a-InGaO (In:Ga = 1:5), O atom (bonded to 1 In and 2 Ga; 3.67 Å from the defect) at interstitial H (charge +1; as a hydroxyl; nearest metals Ga at 2.3 Å, Ga at 2.5 Å, Ga at 2.6 Å, Ga at 2.7 Å and Ga at 2.9 Å) by DFT-r2SCAN (remark: such values missed their lab check; a learned potential made the glass; the sign means little, as η is near 1) => ¹⁷O NMR quadrupolar coupling parameter C_Q -5.66 MHz, electric field gradient asymmetry parameter 0.99
a-InGaO (In:Ga = 1:2), O atom (bonded to 2 In and 1 Ga; 2.83 Å from the defect) at an O vacancy (charge +2; the missing O was bonded to 3 Ga; nearest metals Ga at 1.9 Å, Ga at 2.1 Å, Ga at 2.4 Å, Ga at 3.1 Å and In at 3.3 Å) by HSE06 on r2SCAN geometries (remark: such values missed their lab check; a learned potential made the glass) => ¹⁷O NMR quadrupolar coupling parameter C_Q 6.53 MHz
amorphous In-Ga-Zn oxide (In:Ga:Zn = 3:1:1), O atom (bonded to 2 In, 1 Ga and 1 Zn; 3.06 Å from the defect) at an O vacancy holding one H (charge -1; as H on metal; the missing O was bonded to 2 In and 2 Zn; nearest metals Zn at 1.7 Å, In at 2.2 Å, Zn at 2.3 Å, In at 2.6 Å and Zn at 3.7 Å) by DFT-r2SCAN (remark: such values missed their lab check; a learned potential made the glass; it may ionize in a larger cell; metals trap two of the electrons, and in HSE06 such forms are almost never as stable as charge +1) => ¹⁷O NMR quadrupolar coupling parameter C_Q -1.06 MHz, electric field gradient asymmetry parameter 0.08
a-GaZnO (Ga:Zn = 5:1), O atom (bonded to 3 Ga; 2.72 Å from the defect) at an O vacancy holding one H (charge +1; as H on metal; the missing O was bonded to 3 Ga; nearest metals Ga at 1.7 Å, Ga at 2.7 Å, Ga at 2.8 Å, Ga at 3.1 Å and Ga at 3.4 Å) by DFT-r2SCAN (remark: such values missed their lab check; a learned potential made the glass) => ¹⁷O NMR quadrupolar coupling parameter C_Q 5.15 MHz, electric field gradient asymmetry parameter 0.38